Calculated properties

LuScSi2O7 (space group C2), nitrogen-on-oxygen substitution (N_O) (site 3 of 4), 1 of 21 replaced by GGA-PBEsol -> M_tot per cell 1 μB, largest local spin magnetic moment μ_spin 0.460 μB
Ta3NbN4O4 (space group Cm), carbon-on-nitrogen substitution (C_N) (next to 1 Nb and 1 Ta), C doping level: 8.33% by GGA-PBEsol -> M_tot per cell 1 μB, largest local spin magnetic moment μ_spin 0.298 μB
W4S7Se (space group P3m1), neutral tungsten vacancy (V_W) (site 1 of 4), 48-atom simulation cell by PBE+D3(BJ) (remark: doubtful) -> M_tot per cell 0.124 μB, largest local spin magnetic moment μ_spin 0.015 μB
CdAl2O4 (space group I41/amd), indium-on-cadmium substitution (In_Cd), 1 of 4 replaced by HSE06 hybrid DFT (remark: doubtful) -> M_tot per cell 0.499 μB, largest local spin magnetic moment μ_spin 0.144 μB
Na2ZnBr4 (space group Pnma), neutral bromine vacancy (V_Br) (site 1 of 3), 28-atom simulation cell by GGA-PBEsol -> M_tot per cell 1.001 μB, largest local spin magnetic moment μ_spin 0.264 μB
Ge3N4 (space group P31c), neutral N vacancy (site 3 of 4), 28-atom cell by r2SCAN meta-GGA (remark: doubtful) -> M_tot per cell 0.334 μB, largest local spin magnetic moment μ_spin 0.033 μB
Cs2ZnBr4 (space group Pnma), Te substituting for Br (site 3 of 3), 1 in 16 by rSCAN -> M_tot per cell 1 μB, largest local spin magnetic moment μ_spin 0.451 μB
HfZrTi2Se8 (space group Pmm2), niobium-on-titanium substitution (Nb_Ti) (site 1 of 2), 1 of 4 replaced by GGA-PBEsol (remark: doubtful) -> M_tot per cell 0.185 μB, largest local spin magnetic moment μ_spin 0.083 μB
InGaAl5As7 (space group P1), neutral arsenic vacancy (V_As) (site 7 of 7), 28-atom simulation cell by GGA-PBE (remark: doubtful) -> M_tot per cell 0.480 μB, largest local spin magnetic moment μ_spin 0.043 μB
Ba3HfTi2O9 (space group Pmm2), neutral Ba vacancy (site 2 of 2), 30-atom cell by r2SCAN meta-GGA -> M_tot per cell 2 μB, largest local spin magnetic moment μ_spin 0.408 μB
Al4PAs3 (space group Pmm2), lead-on-aluminum substitution (Pb_Al) (next to 4 As), Pb doping level: 6.25% by DFT-LDA (remark: doubtful) -> M_tot per cell 0.012 μB, largest local spin magnetic moment μ_spin 0.001 μB
In3AlP4 (space group R3m), iron-on-aluminum substitution (Fe_Al), 1 of 4 replaced by GGA-PBEsol (remark: doubtful: the moment doesn't fit the electron count, so bands are partly filled on this k-mesh) -> M_tot per cell 4.673 μB, largest local spin magnetic moment μ_spin 3.185 μB
Cd2SSe (space group R3m), phosphorus-on-sulfur substitution (P_S), 1 of 7 replaced by AM05 (remark: doubtful: the moment doesn't fit the electron count, so bands are partly filled on this k-mesh) -> M_tot per cell 0.762 μB, largest local spin magnetic moment μ_spin 0.101 μB
HfZrO4 (space group P-4m2), nitrogen-on-oxygen substitution (N_O) (10-fold site), N doping level: 3.12% by DFT-LDA -> M_tot per cell 1 μB, largest local spin magnetic moment μ_spin 0.409 μB
Mg5ZnO6 (space group C2/m), gold-on-magnesium substitution (Au_Mg) (site 3 of 3), Au doping level: 10% by GGA-PBEsol -> M_tot per cell 0.999 μB, largest local spin magnetic moment μ_spin 0.449 μB
tetragonal BaTiO3, neutral titanium vacancy (V_Ti), 40-atom simulation cell by optB86b-vdW -> M_tot per cell 3.954 μB, largest local spin magnetic moment μ_spin 0.455 μB